r²SCAN run on Ti4Sc2N5 (C2/m), Cu as a dilute alloying solute finished: Cu solution enthalpy = 3.15 eV, enthalpy of solution of Cu at saturation = 3.23 eV, relaxation volume of the Cu solute = 10.3 Å3, enthalpy of solution at saturation relative to that from the pure element = 0.07 eV
r²SCAN run on MnFeCo3Si (P3m1), dilute Cu solute finished: Cu solution enthalpy = 0.75 eV, enthalpy of solution of Cu at saturation = 0.75 eV, relaxation volume of the Cu solute = 5.6 Å3, enthalpy of solution at saturation relative to that from the pure element = 0.00 eV
r²SCAN run on PaB2C (Pmma), Cu as a dilute alloying solute finished: Cu solution enthalpy = 2.18 eV, enthalpy of solution of Cu at saturation = 2.18 eV, relaxation volume of the Cu solute = 8.8 Å3, enthalpy of solution at saturation relative to that from the pure element = 0.00 eV
r²SCAN run on W3HfScC5 (Pmma), Cu as a dilute alloying solute finished: Cu solution enthalpy = 2.50 eV, enthalpy of solution of Cu at saturation = 2.50 eV, relaxation volume of the Cu solute = 11.1 Å3, enthalpy of solution at saturation relative to that from the pure element = 0.00 eV
r²SCAN run on TcOs3 (P63/mmc), dilute Cu solute finished: Cu solution enthalpy = 1.08 eV, enthalpy of solution of Cu at saturation = 1.08 eV, relaxation volume of the Cu solute = -1.6 Å3, enthalpy of solution at saturation relative to that from the pure element = 0.00 eV
r²SCAN run on ReB2-type MnB2 (P63/mmc), dilute Cu solute finished: Cu solution enthalpy = 1.55 eV, enthalpy of solution of Cu at saturation = 1.55 eV, relaxation volume of the Cu solute = 3.1 Å3, enthalpy of solution at saturation relative to that from the pure element = 0.00 eV
r²SCAN run on Ta2V2C3 (C2/m), dilute Cu solute finished: Cu solution enthalpy = 2.36 eV, enthalpy of solution of Cu at saturation = 2.36 eV, relaxation volume of the Cu solute = 0.9 Å3, enthalpy of solution at saturation relative to that from the pure element = 0.00 eV
r²SCAN run on Hf3WC4 (R-3m), dilute Cu solute finished: Cu solution enthalpy = 3.05 eV, enthalpy of solution of Cu at saturation = 3.05 eV, relaxation volume of the Cu solute = 10.5 Å3, enthalpy of solution at saturation relative to that from the pure element = 0.00 eV